Simulation summary

When BIrZr (Pmma) is calculated with r²SCAN, the net magnetic moment μ is 0.00 μ_B/atom.
We ran r²SCAN on Rb2Hg3In (R-3m) and found that its net magnetic moment μ is 0.00 μ_B/atom.
We ran r²SCAN on Mn3Pt5 (Im-3m) and found that its net magnetic moment μ is 0.00 μ_B/atom.
We ran HSE06+D3 on F$_{3}$PbRb (R3c) and found that its net magnetic moment μ is 0.00 μ_B/atom.
We ran HSE06 on MnNaO$_{6}$Pd$_{2}$ (C2/m) and found that its net magnetic moment μ is 0.40 μ_B/atom.
When Bi$_{2}$Pb$_{3}$Te$_{6}$ (R$\bar{3}$m) is calculated with rev-vdW-DF2, the net magnetic moment μ is 0.00 μ_B/atom.
When MnNi$_{4}$O$_{8}$ (P1) is calculated with r2SCAN+U, the net magnetic moment μ is 0.23 μ_B/atom.
When AlF$_{5}$KLi (Cmcm) is calculated with PBE, the net magnetic moment μ is 0.00 μ_B/atom.
When Ca$_{4}$Cu$_{5}$O$_{10}$ (C2/m) is calculated with r²SCAN (remark: the magnetic order is undecided), the net magnetic moment μ is 0.05 μ_B/atom.
We ran r²SCAN on Ge$_{2}$Na$_{6}$O$_{7}$ (C2/c) and found that its net magnetic moment μ is 0.00 μ_B/atom.
We ran r²SCAN on Ca$_{2}$O$_{12}$Ti$_{5}$ (P$\bar{1}$) and found that its net magnetic moment μ is 0.00 μ_B/atom.
When Cl$_{3}$V (R$\bar{3}$) is calculated with r2SCAN+rVV10 (remark: the magnetic order is undecided), the net magnetic moment μ is 0.50 μ_B/atom.
We ran r2SCAN+rVV10 on CuS$_{4}$Ta$_{2}$Tl (P3m1) and found that its net magnetic moment μ is 0.00 μ_B/atom.
When KAcTe2 (R-3m) is calculated with r2SCAN+rVV10, the net magnetic moment μ is 0.00 μ_B/atom.
When Co$_{8}$N (P4/mmm) is calculated with r²SCAN, the net magnetic moment μ is 1.55 μ_B/atom.
We ran HSE06 on CoF$_{6}$K$_{2}$Pd (I4/m) and found that its net magnetic moment μ is 0.00 μ_B/atom.
When Al$_{2}$Ca (P6/mmm) is calculated with r²SCAN, the net magnetic moment μ is 0.00 μ_B/atom.
When Ni$_{2}$O$_{12}$P$_{2}$Sr$_{3}$ (C2/m) is calculated with r2SCAN+U, the net magnetic moment μ is 0.04 μ_B/atom.
We ran r²SCAN on O$_{12}$Rb$_{2}$W$_{3}$Zn$_{2}$ (R3) and found that its net magnetic moment μ is 0.00 μ_B/atom.
We ran r²SCAN on H$_{3}$PdY (P$\bar{6}$m2) and found that its net magnetic moment μ is 0.00 μ_B/atom.
When Ir$_{2}$NbNi$_{4}$Ta (Amm2) is calculated with r²SCAN, the net magnetic moment μ is 0.00 μ_B/atom.
When N$_{4}$O$_{3}$S$_{4}$ (Cm) is calculated with r2SCAN+D4, the net magnetic moment μ is 0.00 μ_B/atom.
We ran r²SCAN on BN$_{3}$U$_{4}$ (R$\bar{3}$m) and found that its net magnetic moment μ is 0.00 μ_B/atom.
We ran r²SCAN on CaTa2O6 (P-31m) and found that its net magnetic moment μ is 0.00 μ_B/atom.
When CaH$_{4}$Rb$_{2}$ (I4/mmm) is calculated with r²SCAN, the net magnetic moment μ is 0.00 μ_B/atom.
When BaCdO$_{8}$S$_{2}$ (C2/m) is calculated with HSE06, the net magnetic moment μ is 0.00 μ_B/atom.
When CCsO$_{4}$Pb (Cm) is calculated with r²SCAN, the net magnetic moment μ is 0.00 μ_B/atom.
When AlCsPoTe (I2$_{1}$2$_{1}$2$_{1}$) is calculated with HSEsol, the net magnetic moment μ is 0.00 μ_B/atom.
When Li$_{3}$O$_{4}$V (I$\bar{4}$2m) is calculated with r2SCANh, the net magnetic moment μ is 0.00 μ_B/atom.
When LaAcBiI5 (C2/m) is calculated with r2SCAN+D4, the net magnetic moment μ is 0.00 μ_B/atom.
We ran r²SCAN on Pt2MnSi (I4/mmm) and found that its net magnetic moment μ is 0.00 μ_B/atom.
When H$_{3}$LiSr (P$\bar{3}$m1) is calculated with r²SCAN, the net magnetic moment μ is 0.00 μ_B/atom.